Calculated properties

Cs3FeBr5 [#140], Se_Br (next to 1 Fe), 1 in every 20 substituted
functional: HSE06
substitutional energy: 1.70 eV

Ca2Sn2TeSeO12 [C2]
functional: PBEsol
CBM effective mass: 0.45 m₀

cubic indium(III) nitride, Br_N, 1 in every 16 substituted
functional: HSE06
remark: doubtful
M_tot per cell: 0.250 Bohr magnetons
largest local magnetic moment (spin contribution): 0.009 Bohr magnetons

MgCu9Sn2 [#12]
functional: HSE06
near-Fermi-level density of states (DOS, window half-width ≈ 0.4 eV): 0.265 states/eV per atom

CaTeMoO6 [P-421m]
functional: r2SCAN+rVV10
onset energy of strong light absorption (abs. coeff. 10/μm): 3.524 eV
R(589 nm): 15.47 %
refractive index at a wavelength of 589 nm: 2.297
k (589 nm): 0.000
refractive index at a wavelength of 193 nm: 2.194
k (193 nm): 1.014

V2Fe3Al [#123]
functional: AM05
near-Fermi-level density of states (DOS, window half-width ≈ 0.2 eV): 0.852 states/eV per atom
spin polarization near E_F: 49.65 %
largest local magnetic moment (spin contribution): 0.749 Bohr magnetons

HgIn4Sb4Te [#8]
functional: PET-OMAD-S (machine-learned potential)
volume per atom: 34.6 Å³/atom

(100)-oriented U2W surface [#139], film 8.5 angstroms in thickness
functional: HSE06
remark: doubtful: it includes the strain energy of another functional's geometry
surface energy γ: 2.28 J m-2

Ga5AlN6 [C222], neutral N vacancy (next to 4 Ga), 24-atom cell
functional: r²SCAN
average outward relaxation of the first-neighbor shell around the defect: -0.064 angstrom
maximum host-atom displacement: 0.089 angstrom

Mo3Te4 [#148], Au_Mo, 1 in every 12 substituted
functional: vdW-DF3-opt2
remark: doubtful: it includes the strain energy of another functional's geometry
substitutional energy: 1.12 eV

Ti8CdCu3 [#12]
functional: r²SCAN
volume per atom: 16.0 Å³/atom

Al7P5As2 [Cm], In substituting for Al (site 6 of 7), 1 in 21
functional: r2SCAN+D3(BJ)
substitutional energy: 0.75 eV

AlGa3NPAs2 [#8]
functional: r2SCAN0
calculated band-gap energy: 2.05 eV

SrRuZnP [#129], neutral Va_Ru, 32-atom simulation cell
functional: vdW-DF3-opt2
near-Fermi-level density of states (DOS, window half-width ≈ 0.4 eV): 0.461 states/eV per atom

La2AgCu, slab cut parallel to the (110) plane, thickness ≈ 8 Å
functional: optB88-vdW
near-Fermi-level density of states (DOS, window half-width ≈ 0.2 eV): 1.228 states/eV per atom

Ir2CoPt [#160], neutral Co_Pt, 36-atom simulation cell
functional: PBEsol
near-Fermi-level density of states (DOS, window half-width ≈ 0.4 eV): 1.181 states/eV per atom
spin polarization near E_F: -17.15 %
M_tot per cell: 17.04 Bohr magnetons
largest local magnetic moment (spin contribution): 1.812 Bohr magnetons